Relaxed structures from a DFT study of La on Zr's site next to interstitial H in HfZrO4 (Pc); polar orthorhombic phase, Hf and Zr in alternate (001) planes

They can include metastable forms, forms that only their symmetry keeps from distorting, and reference structures, such as a clean host or a free molecule. Many lattices were held, and may come from another functional. Learned potentials proposed many of the starting structures, and made any amorphous part.

A supercell with the defect (1 H, 16 Hf, 1 La, 64 O and 15 Zr atoms, charge -2), relaxed in r2SCAN:
97
Lattice="10.5309 0 -0.0159 -0.0154 5.0511 10.1562 5.2654 -10.1022 -0.008" pbc="T T T"
Hf 2.778 -1.15 0.022
Hf 8.075 -1.185 0.027
Hf 5.341 -8.769 0.119
O 14.379 -7.417 1.165
O 6.634 -5.255 1.241
O 11.97 -5.297 1.194
O 3.992 -4.846 1.234
O 9.306 -4.842 1.232
O 6.603 -0.268 1.194
O 9.445 0.004 1.216
O 1.456 -0.17 1.291
O 4.04 0.214 1.254
O 11.112 -7.862 1.715
O 8.548 -7.161 1.823
O 5.921 -2.928 1.841
O 11.231 -2.937 1.772
O 3.305 -2.154 1.849
O 8.575 -2.198 1.847
O 6.015 -7.955 1.973
Zr 10.345 -6.203 2.506
Zr 7.716 -3.898 2.523
Zr 13.008 -3.908 2.503
Zr 5.133 -1.163 2.524
Zr 2.511 1.192 2.547
La 13.123 -8.745 2.57
Zr 4.993 -6.218 2.571
Zr 10.43 -1.236 2.55
H 13.486 -6.459 2.991
O 6.51 -5.289 3.82
O 11.727 -5.2 3.795
O 9.111 -4.864 3.806
O 1.287 -0.21 3.812
O 3.9 0.201 3.798
O 3.966 -4.692 3.854
O 6.481 -0.234 3.873
O 9.266 0.081 3.898
O 7.196 -2.882 4.344
O 12.429 -2.86 4.322
O 15.1 -7.273 4.372
O 9.811 -7.232 4.353
O 9.806 -2.247 4.375
O 4.582 -2.14 4.405
O 1.96 2.138 4.468
O 7.135 2.198 4.697
Hf 13.366 -6.178 5.011
Hf 2.817 -1.183 5.026
Hf 8.067 -6.222 5.07
Hf 5.476 -3.861 5.067
Hf 10.697 -3.898 5.081
Hf 8.078 -1.188 5.072
Hf 10.738 1.127 5.074
Hf 5.427 1.169 5.097
O 11.959 -5.246 6.311
O 9.304 -4.862 6.339
O 14.601 -4.849 6.336
O 6.697 -0.178 6.341
O 11.932 -0.208 6.309
O 4 0.221 6.311
O 6.683 -5.24 6.355
O 9.309 0.195 6.362
O 5.99 -2.858 6.842
O 3.283 -2.159 6.808
O 11.2 -2.9 6.884
O 8.563 -2.174 6.895
O 0.66 2.165 6.923
O 3.294 2.915 6.921
O 8.57 2.925 6.925
O 5.863 2.109 7.027
Zr 5.107 -1.152 7.512
Zr 10.362 -6.231 7.625
Zr 15.617 -6.212 7.64
Zr 7.689 -3.871 7.65
Zr 13.021 -3.859 7.595
Zr 10.344 -1.203 7.602
Zr 2.44 1.207 7.577
Zr 7.735 1.216 7.597
O 11.74 -0.169 8.833
O 3.869 0.228 8.849
O 6.429 -5.195 8.927
O 11.734 -5.224 8.851
O 9.086 -4.863 8.894
O 14.321 -4.872 8.907
O 6.472 -0.197 8.881
O 9.104 0.19 8.884
O 4.505 -2.253 9.089
O 12.389 -2.828 9.387
O 9.747 -2.2 9.405
O 1.902 2.197 9.442
O 9.788 2.828 9.43
O 7.118 -2.847 9.505
O 7.17 2.17 9.48
O 4.534 2.895 9.496
Hf 13.378 -1.148 10.005
Hf 10.681 -3.888 10.122
Hf 8.035 -1.153 10.139
Hf 5.428 1.183 10.138
Hf 10.697 1.157 10.11

A supercell with the defect (1 H, 16 Hf, 1 La, 64 O and 15 Zr atoms, charge -2), relaxed in HSE06:
97
Lattice="10.5309 0 -0.0159 -0.0154 5.0511 10.1562 5.2654 -10.1022 -0.008" pbc="T T T"
Hf 8.05 -6.208 -0.006
Hf 5.443 -3.86 -0.004
Hf 2.776 -1.156 0.035
Hf 8.074 -1.189 0.038
Hf 5.345 -8.765 0.126
O 14.374 -7.421 1.174
O 11.982 -5.274 1.198
O 6.654 -5.236 1.248
O 4.006 -4.853 1.25
O 9.32 -4.854 1.242
O 6.611 -0.256 1.198
O 9.454 0.001 1.222
O 1.468 -0.159 1.299
O 4.052 0.208 1.264
O 11.138 -7.837 1.695
O 8.567 -7.18 1.807
O 5.936 -2.907 1.829
O 11.247 -2.915 1.761
O 3.32 -2.167 1.834
O 8.589 -2.212 1.832
O 6.032 -7.932 1.944
Zr 10.345 -6.208 2.515
Zr 7.716 -3.894 2.534
Zr 13.011 -3.906 2.512
Zr 5.132 -1.16 2.534
La 13.123 -8.749 2.583
Zr 4.989 -6.223 2.579
Zr 10.427 -1.237 2.56
Zr 2.508 1.196 2.557
H 13.477 -6.451 2.984
O 6.495 -5.277 3.823
O 11.718 -5.189 3.792
O 9.096 -4.88 3.808
O 1.275 -0.203 3.817
O 3.887 0.191 3.804
O 3.958 -4.701 3.865
O 6.467 -0.225 3.881
O 9.259 0.068 3.909
O 15.088 -7.294 4.347
O 9.799 -7.246 4.334
O 7.186 -2.873 4.333
O 12.424 -2.849 4.306
O 9.797 -2.264 4.356
O 4.573 -2.15 4.385
O 1.946 2.149 4.446
O 7.117 2.211 4.675
Hf 13.366 -6.186 5.015
Hf 2.819 -1.19 5.036
Hf 8.063 -6.227 5.077
Hf 5.47 -3.857 5.074
Hf 10.699 -3.895 5.088
Hf 8.077 -1.197 5.085
Hf 10.737 1.124 5.086
Hf 5.427 1.175 5.108
O 11.975 -5.232 6.312
O 9.319 -4.877 6.343
O 14.614 -4.864 6.346
O 11.949 -0.193 6.317
O 4.017 0.205 6.324
O 6.696 -5.227 6.361
O 6.708 -0.168 6.353
O 9.322 0.179 6.375
O 6 -2.842 6.832
O 3.301 -2.179 6.796
O 11.213 -2.881 6.865
O 8.577 -2.192 6.883
O 0.673 2.18 6.911
O 3.306 2.894 6.902
O 8.583 2.902 6.905
O 5.878 2.127 7.015
Zr 5.11 -1.156 7.529
Zr 10.354 -6.235 7.635
Zr 15.612 -6.218 7.649
Zr 13.018 -3.859 7.599
Zr 10.343 -1.208 7.614
Zr 2.439 1.208 7.59
Zr 7.732 1.219 7.61
Zr 7.684 -3.869 7.658
O 11.709 -5.206 8.847
O 11.724 -0.157 8.837
O 6.41 -5.181 8.928
O 9.065 -4.876 8.897
O 14.298 -4.891 8.904
O 6.456 -0.182 8.889
O 3.85 0.214 8.86
O 9.088 0.179 8.892
O 4.499 -2.261 9.092
O 12.383 -2.817 9.367
O 9.739 -2.212 9.389
O 1.891 2.212 9.426
O 9.778 2.817 9.416
O 7.112 -2.832 9.483
O 7.158 2.186 9.464
O 4.523 2.883 9.477
Hf 13.372 -1.155 10.021
Hf 10.679 -3.882 10.131
Hf 10.696 1.163 10.122

A supercell with the defect (1 H, 16 Hf, 1 La, 64 O and 15 Zr atoms, charge -2), relaxed in PBEsol:
97
Lattice="10.5309 0 -0.0159 -0.0154 5.0511 10.1562 5.2654 -10.1022 -0.008" pbc="T T T"
Hf 2.779 -1.154 0.024
Hf 8.076 -1.183 0.028
Hf 5.344 -8.767 0.123
O 14.374 -7.424 1.175
O 6.637 -5.253 1.249
O 11.967 -5.294 1.199
O 3.992 -4.848 1.238
O 9.306 -4.845 1.24
O 6.606 -0.264 1.204
O 9.443 0.005 1.224
O 1.456 -0.171 1.3
O 4.042 0.212 1.264
O 11.125 -7.855 1.707
O 8.556 -7.169 1.817
O 5.927 -2.922 1.836
O 11.238 -2.933 1.768
O 3.311 -2.162 1.847
O 8.583 -2.205 1.841
O 6.023 -7.945 1.961
Zr 10.343 -6.206 2.506
Zr 7.714 -3.902 2.522
Zr 13.005 -3.919 2.504
Zr 5.129 -1.162 2.524
Zr 10.428 -1.239 2.549
Zr 2.508 1.189 2.547
La 13.12 -8.748 2.576
Zr 4.987 -6.217 2.568
H 13.478 -6.442 2.973
O 6.508 -5.289 3.825
O 11.725 -5.202 3.799
O 9.109 -4.863 3.811
O 1.282 -0.211 3.816
O 3.897 0.2 3.803
O 3.966 -4.691 3.86
O 6.478 -0.231 3.877
O 9.262 0.08 3.901
O 15.089 -7.28 4.349
O 9.806 -7.233 4.344
O 7.197 -2.882 4.337
O 12.429 -2.865 4.318
O 9.806 -2.247 4.367
O 4.582 -2.139 4.401
O 1.956 2.137 4.457
O 7.127 2.206 4.679
Hf 13.367 -6.175 5.01
Hf 2.818 -1.186 5.026
Hf 8.067 -6.223 5.07
Hf 5.48 -3.86 5.069
Hf 10.696 -3.897 5.082
Hf 8.077 -1.189 5.073
Hf 10.737 1.126 5.072
Hf 5.427 1.17 5.097
O 11.958 -5.246 6.319
O 9.303 -4.863 6.347
O 14.6 -4.85 6.343
O 6.697 -0.175 6.349
O 11.931 -0.207 6.316
O 3.998 0.22 6.318
O 6.683 -5.239 6.364
O 9.308 0.194 6.369
O 5.993 -2.853 6.844
O 3.29 -2.163 6.811
O 11.204 -2.895 6.881
O 8.568 -2.179 6.892
O 0.664 2.173 6.915
O 3.3 2.909 6.915
O 8.577 2.917 6.913
O 5.87 2.115 7.021
Zr 5.103 -1.148 7.514
Zr 10.359 -6.23 7.624
Zr 15.614 -6.21 7.641
Zr 13.016 -3.862 7.593
Zr 10.339 -1.201 7.602
Zr 2.434 1.205 7.575
Zr 7.733 1.216 7.6
Zr 7.686 -3.873 7.653
O 11.738 -0.17 8.835
O 6.426 -5.196 8.934
O 11.734 -5.226 8.855
O 9.085 -4.864 8.899
O 14.32 -4.869 8.909
O 6.47 -0.196 8.885
O 3.867 0.231 8.851
O 9.102 0.191 8.888
O 4.509 -2.242 9.1
O 12.391 -2.831 9.38
O 9.748 -2.199 9.399
O 1.901 2.196 9.434
O 9.787 2.83 9.423
O 7.121 -2.85 9.496
O 7.171 2.17 9.472
O 4.534 2.896 9.488
Hf 13.379 -1.149 10.005
Hf 10.683 -3.889 10.123
Hf 8.037 -1.154 10.14
Hf 5.43 1.184 10.138
Hf 10.698 1.157 10.11

A supercell with the defect (1 H, 16 Hf, 1 La, 64 O and 15 Zr atoms, charge -2), relaxed in RPBE:
97
Lattice="10.5309 0 -0.0159 -0.0154 5.0511 10.1562 5.2654 -10.1022 -0.008" pbc="T T T"
Hf 2.778 -1.151 0.011
Hf 8.076 -1.182 0.014
Hf 5.342 -8.771 0.117
O 14.376 -7.417 1.172
O 6.615 -5.273 1.238
O 11.957 -5.319 1.194
O 3.977 -4.839 1.225
O 9.291 -4.833 1.226
O 6.596 -0.274 1.195
O 9.426 0.012 1.217
O 4.027 0.221 1.249
O 1.439 -0.181 1.285
O 11.096 -7.88 1.739
O 8.534 -7.15 1.844
O 11.218 -2.951 1.791
O 5.908 -2.939 1.858
O 8.565 -2.19 1.865
O 3.293 -2.145 1.871
O 6 -7.97 2.005
Zr 10.343 -6.2 2.495
Zr 7.711 -3.904 2.507
Zr 13.003 -3.914 2.493
Zr 5.13 -1.16 2.512
Zr 10.424 -1.232 2.537
Zr 2.51 1.187 2.536
La 13.114 -8.74 2.558
Zr 4.987 -6.216 2.566
H 13.492 -6.465 2.988
O 6.521 -5.303 3.81
O 11.734 -5.218 3.788
O 9.121 -4.845 3.796
O 3.971 -4.679 3.837
O 1.293 -0.225 3.801
O 3.91 0.214 3.787
O 6.49 -0.241 3.855
O 9.267 0.101 3.878
O 12.447 -2.888 4.343
O 9.833 -7.209 4.37
O 15.12 -7.242 4.394
O 7.216 -2.899 4.352
O 9.827 -2.22 4.391
O 4.599 -2.121 4.424
O 1.983 2.116 4.486
O 7.165 2.173 4.711
Hf 13.365 -6.175 5.004
Hf 2.815 -1.186 5.017
Hf 8.068 -6.22 5.061
Hf 5.482 -3.861 5.06
Hf 10.694 -3.9 5.072
Hf 8.077 -1.182 5.057
Hf 10.738 1.129 5.061
Hf 5.427 1.169 5.085
O 11.937 -5.263 6.312
O 9.284 -4.847 6.337
O 14.583 -4.835 6.329
O 6.684 -0.188 6.332
O 11.914 -0.224 6.305
O 3.983 0.234 6.302
O 6.666 -5.254 6.352
O 9.293 0.209 6.351
O 3.27 -2.146 6.832
O 5.981 -2.87 6.859
O 11.187 -2.915 6.906
O 8.551 -2.162 6.912
O 11.177 2.155 6.926
O 3.282 2.929 6.944
O 5.851 2.1 7.043
O 8.557 2.942 6.954
Zr 5.103 -1.147 7.495
Zr 10.359 -6.227 7.615
Zr 15.615 -6.206 7.63
Zr 7.688 -3.877 7.639
Zr 13.014 -3.866 7.583
Zr 10.339 -1.198 7.587
Zr 2.434 1.203 7.565
Zr 7.731 1.215 7.585
O 11.753 -5.246 8.847
O 11.75 -0.186 8.823
O 3.881 0.248 8.833
O 6.444 -5.214 8.92
O 9.101 -4.848 8.884
O 14.341 -4.848 8.9
O 6.483 -0.213 8.866
O 9.114 0.205 8.87
O 4.531 -2.225 9.102
O 12.406 -2.85 9.4
O 9.767 -2.179 9.419
O 9.809 2.849 9.445
O 7.14 -2.873 9.522
O 7.191 2.145 9.495
O 1.923 2.171 9.458
O 4.553 2.916 9.511
Hf 13.383 -1.145 9.989
Hf 10.684 -3.889 10.113
Hf 8.035 -1.153 10.128
Hf 5.429 1.18 10.126
Hf 10.698 1.154 10.101
